DFT results

Crystal; Theory; Remark; Migration barrier of the interstitial N (along [-111]) [eV]; Migration barrier of the interstitial N (along [1-45]) [eV]
N solute diffusion along the fcc-Rh Σ7 (321)/[-111] symmetric tilt GB; PBEsol; the same calculation in r2SCAN missed its lab check; 0.73; 0.85